First-principles data

| crystal | symmetry | case | method | work function [eV] |
|---|---|---|---|---|
| tetragonal Rh2HfSn(101) surface | #139 | - | r2SCAN meta-GGA | 4.75 |
| trigonal Ta4Al2C3(01-12) surface | #164 | - | r2SCAN meta-GGA | 3.80 |
| cubic Ti4Os2O(100) surface | #227 | - | r2SCAN meta-GGA | 3.68 |
| L12 Pd3Sn(111) surface | #221 | - | r2SCAN meta-GGA | 4.68 |
| orthorhombic Mo3NiB3(001) surface | #63 | spin polarisation off | r2SCAN meta-GGA | 4.66 |
| rhombohedral Ta3BeB5(10-12) surface | #155 | - | r2SCAN meta-GGA | 4.35 |
| tetragonal Nb5S2(001) surface | #139 | - | r²SCAN+rVV10 | 4.22 |
| rhombohedral Sc2HfWOs4(11-20) surface | #166 | - | r2SCAN meta-GGA | 4.47 |
| trigonal GeTe2(11-20) surface | #164 | - | r²SCAN+rVV10 | 5.13 |
| Pd2Cu | P-3m1 | (0001) surface | r2SCAN meta-GGA | 5.20 |
| hexagonal Zr2Co3Al(10-10) surface | #194 | - | r2SCAN meta-GGA | 3.89 |
| Ta3NbRe4 | I4/mmm | (100) surface | r2SCAN meta-GGA | 4.77 |
| hexagonal Ti2Cu2P3(0001) surface | #194 | - | r2SCAN meta-GGA | 4.30 |
| tetragonal AcCu2Si2(112) surface | #139 | - | r2SCAN meta-GGA | 3.70 |
| tetragonal KNi2P4(321) surface | #139 | spin polarisation off | GGA-PBEsol | 3.97 |
| Ta2Co3Ga | P63/mmc | (11-22) surface | r2SCAN meta-GGA | 4.41 |
| tetragonal KPtGa4Ge2(101) surface | #123 | - | r²SCAN+rVV10 | 3.16 |
| orthorhombic CoPtP(112) surface | #62 | spin polarisation off | r2SCAN meta-GGA | 5.06 |
| orthorhombic ThAuH(011) surface | #63 | - | r2SCAN meta-GGA | 3.08 |
| NbMoTe3I | C2/m | (100) surface | r²SCAN+rVV10 | 4.82 |
| ZrZnPb | P63/mmc | (21-30) surface | r2SCAN meta-GGA | 4.11 |
| BaLaSe2 | R-3m | (10-17) surface | r2SCAN meta-GGA | 2.47 |
| orthorhombic HoNiGe3(101) surface | #65 | spin polarisation off | r2SCAN meta-GGA | 4.06 |
| tetragonal ScZr2Al(100) surface | #139 | - | r2SCAN meta-GGA | 3.59 |